Computed values

1. trigonal W3MoCrN5 (P3m1, trigonal), Zr_W defect (site 2 of 3), 1-in-12 replacement: PET-OMAD-S (machine-learned potential) substitution energy -3.5 eV
2. tetragonal MgTaPd6 (P4/mmm, tetragonal), Mn_Mg defect, 1-in-4 replacement: r²SCAN+rVV10 substitution energy 0.4 eV
3. double perovskite Sr2AlTaO6 (Fm-3m), Sc substituting for Ta, 1 in 4: GGA-PBEsol (remark: doubtful) substitution energy 3.7 eV
4. phi-AgIn2 (I4/mcm, tetragonal), Co_In defect, 1-in-16 replacement: GGA-PBEsol substitution energy 1.4 eV
5. orthorhombic Fe7CoB4 (Amm2, orthorhombic), Mn_Fe defect (site 2 of 5), 1-in-21 replacement: HSE substitution energy 0.4 eV
6. chalcopyrite ZnSnAs2, substitutional vanadium on the zinc site, 1-in-8 replacement: MACE-MPA-0+D3(BJ) (machine-learned potential) substitution energy 1.4 eV
7. rhombohedral Be17Hf2 (R-3m, rhombohedral), Zr_Hf defect, 1-in-4 replacement: HSE substitution energy -0.2 eV
8. alpha-Ta2C, Zr_Ta defect, 1-in-18 replacement: HSE substitution energy 0.3 eV
9. tetragonal Hf4N5 (I4/m, tetragonal), B_N defect (4-fold site), 1-in-20 replacement: PET-OMat-S (machine-learned potential) substitution energy 4.1 eV
10. trigonal YCuIn (P31m, trigonal), Au_Cu defect (next to 3 In and 6 Y), 1-in-9 replacement: r²SCAN+rVV10 substitution energy -1.2 eV
11. Ta2TiSi2C5 (P3m1), N substituting for C (next to 4 Si), 1 in 15: MACE-MPA-0 (machine-learned potential) substitution energy -1.3 eV
12. orthorhombic MnAl6 (Cmcm, orthorhombic), Ni_Mn defect, 1-in-4 replacement: MACE-MPA-0 (machine-learned potential) substitution energy 0.0 eV
13. SrCu3Si2 (P63/mmc), As substituting for Si, 1 in 12: HSE substitution energy -0.6 eV
14. rhombohedral Y8C3NS4 (R-3m, rhombohedral), P_S defect (site 2 of 2), 1-in-8 replacement: MACE-MPA-0 (machine-learned potential) substitution energy 1.6 eV
15. tetragonal Ir3Si (I4/mcm, tetragonal), Pb_Si defect, 1-in-8 replacement: r²SCAN substitution energy 4.2 eV
16. hexagonal Hf2S (P63/mmc, hexagonal), C_S defect, 1-in-8 replacement: DFT-LDA (remark: doubtful: it includes the strain energy of another functional's geometry) substitution energy 3.1 eV
17. rhombohedral Cd6ZnS4Se3 (R3m, rhombohedral), P_S defect (site 3 of 4), 1-in-12 replacement: HSE (remark: doubtful: a missing or small moment may come from starting with too little spin, or none) substitution energy 2.8 eV
18. monoclinic AgCrTeF2 (P2/m, monoclinic), S_F defect, 1-in-12 replacement: GGA-PBEsol substitution energy 3.0 eV
19. BaLaSi2 (P21/m), Hf substituting for Ba, 1 in 8: r²SCAN substitution energy 1.6 eV
20. cubic TiV2 (Fd-3m, cubic), Nb_Ti defect, 1-in-8 replacement: SCAN (remark: doubtful: it includes the strain energy of another functional's geometry) substitution energy -0.7 eV
21. orthorhombic ordered K0.5Na0.5C (Pnma, orthorhombic), Cs_K defect, 1-in-8 replacement: PBEsol+D3(BJ) (remark: doubtful: it includes the strain energy of another functional's geometry) substitution energy 0.3 eV
22. tetragonal SrRuSn3 (I4mm, tetragonal), Pb_Sn defect (6-fold site), 1-in-15 replacement: MS-PBEl (remark: doubtful: it includes the strain energy of another functional's geometry) substitution energy 0.5 eV
23. tetragonal Pt (I4/mmm, tetragonal), Be_Pt defect, 1-in-36 replacement: MS-PBEl (remark: doubtful: it includes the strain energy of another functional's geometry) substitution energy -1.5 eV
24. Cr3Si-type Nb3Pt, Gd_Nb defect, 1-in-24 replacement: SevenNet-l3i5 (machine-learned potential) substitution energy 0.9 eV